Computed values

| Compound | System | Theory | Remark | ⁷¹Ga quadrupolar coupling constant C_Q [MHz] | η (EFG) |
|---|---|---|---|---|---|
| amorphous Ga-Zn-O with Ga:Zn = 5:1 | Ga atom (with a share of the trapped electrons; neighbours O at 1.90, 1.91, 1.94 and 2.24 Å; nearest metal Ga at 2.76 Å; 1.72 Å from the defect) at an O vacancy with one H 2.4 Å away (charge -1; as H on metal; the missing O was bonded to 3 Ga; the metals nearest to the vacant site are Ga at 1.5 Å, Ga at 1.7 Å, Ga at 2.1 Å, Ga at 3.1 Å and Zn at 3.4 Å) | DFT-r2SCAN | such values missed their lab check; a learned potential made the glass; metals trap two of the electrons; the sign means little, as η is near 1 | -18.2 | 0.97 |
| amorphous In-Ga-O with In:Ga = 1:5 | Ga atom (bonded to 4 O; 2.64 Å from the defect) at interstitial H (charge -1; as a hydroxyl; nearest metals Ga at 2.5 Å, Ga at 2.5 Å, Ga at 2.6 Å, Ga at 2.6 Å and Ga at 3.0 Å) | DFT-r2SCAN | such values missed their lab check; a learned potential made the glass; metals trap two of the electrons, and in HSE06 such forms are almost never as stable as charge +1 | -13.8 | 0.73 |
| amorphous In-Ga-Zn oxide (In:Ga:Zn = 3:2:1) | Ga atom (bonded to 4 O; 3.17 Å from the defect) at interstitial H (charge +1; as a hydroxyl; nearest metals In at 2.5 Å, Zn at 2.5 Å, Zn at 2.8 Å, In at 2.9 Å and In at 3.0 Å) | DFT-r2SCAN | such values missed their lab check; a learned potential made the glass | 16.3 | 0.48 |
| amorphous In-Ga-Zn oxide (In:Ga:Zn = 1:4:1) | Ga atom (neighbours O at 1.83, 1.88 and 1.96 Å; H at 1.54 Å; nearest metal Ga at 2.81 Å; 1.54 Å from the defect) at interstitial H (charge -1; as H on metal; nearest metals Ga at 1.5 Å, Ga at 2.6 Å, Ga at 2.6 Å, In at 2.9 Å and Zn at 3.2 Å) | HSE06 on r2SCAN geometries | such values missed their lab check; a learned potential made the glass; usually not the lowest form at this charge; includes a lasting rearrangement of the glass; the sign means little, as η is near 1 | 32.0 | 0.91 |